Task: estimate the r2SCANh result for CaIr₂P₂ in P3₂21, no. 154.
Answer: theoretical energy band gap 0.82 eV

Q: What does HSE06 give for Pb₁₅Zr₁₆O₄₅(TeO₃) in C2, no. 5?
A: The theoretical energy band gap is 2.13 eV.